Simulation summary

When Ba2TeF2 in P-3m1, No. 164 (wavelength: 193, thickness: 2000, diameter: 80, bias: 5, gap: HSE06, bands: semilocal) is calculated with HSE06, with r2SCAN's spin-orbit correction, the calculated band gap energy E_g of the photodiode material is 2.81 eV.

We ran HSE06, with r2SCAN's spin-orbit correction on SrYCuS3 in Pnma, No. 62 and found that its calculated band gap energy E_g of the photodiode material is 2.23 eV.

We ran HSE06, with r2SCAN's spin-orbit correction on Ba2ZnSe3 in Pnma, No. 62 and found that its calculated band gap energy E_g of the photodiode material is 2.50 eV.

We ran HSE06, without spin-orbit coupling on Na2ZnSi3O8 in P21 and found that its calculated band gap energy E_g of the photodiode material is 5.86 eV.

When K4MgMo3O12 in P-1, No. 2 is calculated with HSE06, with r2SCAN's spin-orbit correction, the calculated band gap energy E_g of the photodiode material is 5.87 eV.

When SrLuCuS3 in Cmcm, No. 63 is calculated with HSE06, with r2SCAN's spin-orbit correction, the calculated band gap energy E_g of the photodiode material is 2.23 eV.

We ran HSE06, with r2SCAN's spin-orbit correction on Ag2ZnSiO4 in Pc, No. 7 (wavelength: 450, thickness: 600, diameter: 10, bias: 0.5, gap: HSE06, bands: semilocal) and found that its calculated band gap energy E_g of the photodiode material is 2.17 eV.

When SrYAgS3 in C2/m, No. 12 is calculated with HSE06, with r2SCAN's spin-orbit correction, the calculated band gap energy E_g of the photodiode material is 1.73 eV.

When ordered Mg0.75Zn0.25S in Pmn2_1, No. 31 (wavelength: 355, thickness: 2000, diameter: 50, bias: 3, gap: HSE06, bands: semilocal) is calculated with HSE06, without spin-orbit coupling, the calculated band gap energy E_g of the photodiode material is 4.25 eV.

When TlCuTiSe3 in P2_1/m, No. 11 is calculated with HSE06, with r2SCAN's spin-orbit correction, the calculated band gap energy E_g of the photodiode material is 0.87 eV.

We ran HSE06, with r2SCAN's spin-orbit correction on lanthanum fluoroselenide (LaSeF) in P6_3/mmc, No. 194 and found that its calculated band gap energy E_g of the photodiode material is 2.48 eV.

When Hg3MoO6 in P-1, No. 2 is calculated with HSE06, with r2SCAN's spin-orbit correction, the calculated band gap energy E_g of the photodiode material is 2.43 eV.

We ran HSE06, with r2SCAN's spin-orbit correction on SrGa2Se4 in Cccm and found that its calculated band gap energy E_g of the photodiode material is 2.74 eV.

We ran HSE06, with r2SCAN's spin-orbit correction on HgBeS2 in I-42d and found that its calculated band gap energy E_g of the photodiode material is 2.52 eV.

When orthorhombic distrontium germanide in Pnma, No. 62 (wavelength: 850, thickness: 1500, diameter: 30, bias: 3, gap: HSE06, bands: hse06) is calculated with HSE06, with r2SCAN's spin-orbit correction, the calculated band gap energy E_g of the photodiode material is 0.78 eV.

When La3AsS6 in Cmc21 is calculated with HSE06, with r2SCAN's spin-orbit correction, the calculated band gap energy E_g of the photodiode material is 2.62 eV.

When 18R-SnSe2 in R-3m is calculated with HSE06, with r2SCAN's spin-orbit correction, the calculated band gap energy E_g of the photodiode material is 1.22 eV.

We ran HSE06, with r2SCAN's spin-orbit correction on chalcopyrite zinc silicon diarsenide and found that its calculated band gap energy E_g of the photodiode material is 1.69 eV.

We ran HSE06, with r2SCAN's spin-orbit correction on AgCuCdSnS4 in I-4, No. 82 (wavelength: 850, thickness: 800, diameter: 10, bias: 2.8, gap: HSE06, bands: hse06, hole mobility: 16) (remark: with an input set by hand) and found that its calculated band gap energy E_g of the photodiode material is 1.08 eV.

We ran HSE06, with r2SCAN's spin-orbit correction on MgCdSn2P4 in I-4 and found that its calculated band gap energy E_g of the photodiode material is 1.66 eV.

We ran HSE06, with r2SCAN's spin-orbit correction on strontium hydride bromide (SrHBr) in P4/nmm, No. 129 and found that its calculated band gap energy E_g of the photodiode material is 4.76 eV.

When Cd5Se4S in P3m1 is calculated with HSE06, with r2SCAN's spin-orbit correction, the calculated band gap energy E_g of the photodiode material is 1.46 eV.

When In2Te2S in Cc, No. 9 (wavelength: 405, thickness: 500, diameter: 20, bias: 1.2, gap: HSE06, bands: semilocal) is calculated with HSE06, with r2SCAN's spin-orbit correction, the calculated band gap energy E_g of the photodiode material is 1.83 eV.

We ran HSE06, with r2SCAN's spin-orbit correction on Na5BiO5 in C2/m and found that its calculated band gap energy E_g of the photodiode material is 2.48 eV.

We ran HSE06, with r2SCAN's spin-orbit correction on Li4Bi2O5 in P-1, No. 2 and found that its calculated band gap energy E_g of the photodiode material is 3.44 eV.

When inverse spinel dizinc stannate in Imma, No. 74 is calculated with HSE06, with r2SCAN's spin-orbit correction, the calculated band gap energy E_g of the photodiode material is 2.82 eV.

We ran HSE06, with r2SCAN's spin-orbit correction on Bi4O7 in P-1, No. 2 and found that its calculated band gap energy E_g of the photodiode material is 2.13 eV.

When AlSiCN in Pca2_1, No. 29 (wavelength: 405, thickness: 400, diameter: 20, bias: 0.8, gap: HSE06, bands: semilocal) is calculated with HSE06, without spin-orbit coupling, the calculated band gap energy E_g of the photodiode material is 4.30 eV.

When InTeBr in P2_1/c, No. 14 is calculated with HSE06, with r2SCAN's spin-orbit correction, the calculated band gap energy E_g of the photodiode material is 2.37 eV.

We ran HSE06, with r2SCAN's spin-orbit correction on Ba3Si2B6O16 in P-1, No. 2 and found that its calculated band gap energy E_g of the photodiode material is 7.37 eV.

When SbAsSe3 in Pnma, No. 62 is calculated with HSE06, with r2SCAN's spin-orbit correction, the calculated band gap energy E_g of the photodiode material is 0.82 eV.

We ran HSE06, with r2SCAN's spin-orbit correction on CeTeO5 in C2/c, No. 15 and found that its calculated band gap energy E_g of the photodiode material is 3.03 eV.